DFT results

Q: What does LDA (VWN) give for FeS (space group P4/nmm)?
A: The density of states within about 0.4 eV of the Fermi energy is 0.669 states/eV per atom.

Q: What does mBEEF give for CuPt₄ (space group I4/m)?
A: The density of states within about 0.4 eV of the Fermi energy is 1.060 states/eV per atom.

Q: What does MVS give for VCo₂Ga (space group Fm3̄m)?
A: The density of states within about 0.4 eV of the Fermi energy is 0.509 states/eV per atom, the degree of spin polarisation around E_F is 39.33 % and the maximum site-projected spin moment is 1.201 μB.

Task: estimate the DFT (PBEsol) result for MgCu₂Al (space group C2/m).
Answer: density of states within about 0.4 eV of the Fermi energy 0.242 states/eV per atom and ω_max(Γ) of the simulation cell 327.8 cm^-1

Q: What does r2SCAN meta-GGA give for YScS₂ (space group P4/mmm)?
A: The density of states within about 0.4 eV of the Fermi energy is 0.481 states/eV per atom.

Task: estimate the MVS result for PtMn (space group P4/mmm) (-0.8% uniaxial strain along [001]) (remark: doubtful: the run may have ended in a false, metastable or unconverged electronic or spin state).
Answer: density of states within about 0.4 eV of the Fermi energy 0.324 states/eV per atom and maximum site-projected spin moment 4.116 μB
As measured, unstrained PtMn (P4/mmm) has an ordered moment of 4.3 μB (for Mn, neutron diffraction).

Task: estimate the HSE12 result for ordered Sr₁.₅Ca₁.₅Ag₂Zn (space group C2/m).
Answer: density of states within about 0.4 eV of the Fermi energy 0.626 states/eV per atom and alloy formation enthalpy from the Cmmm parent compounds Ca₃Ag₂Zn and Sr₃Ag₂Zn 15.66 meV atom⁻¹

Task: estimate the DFT (PBEsol) result for ordered Hf₀.₅Zr₂.₅N (space group C2).
Answer: density of states within about 0.4 eV of the Fermi energy 0.720 states/eV per atom, polycrystalline shear modulus in the Voigt-Reuss-Hill approximation 66.50 GPa, Young's modulus (Voigt–Reuss–Hill average) 173.2 GPa, ω_max(Γ) of the simulation cell 516.8 cm^-1, alloy formation enthalpy from the P6322 parent compounds Hf₃N and Zr₃N 0.16 meV atom⁻¹ and VRH Poisson's ratio 0.302

Task: estimate the optB88-vdW result for TaVGe (space group P4/nmm).
Answer: density of states within about 0.4 eV of the Fermi energy 0.618 states/eV per atom

Task: estimate the r²SCAN+SOC result for La₅YAu₄Hg₂ (space group I4mm).
Answer: density of states within about 0.4 eV of the Fermi energy 0.823 states/eV per atom

Task: estimate the HSE06 hybrid DFT result for Sr₂PdPtAs₂ (space group Pc).
Answer: density of states within about 0.4 eV of the Fermi energy 0.332 states/eV per atom

Q: What does vdW-DF-C09 give for LaLu₂Ga₂ (space group Fmmm)?
A: The density of states within about 0.4 eV of the Fermi energy is 0.837 states/eV per atom.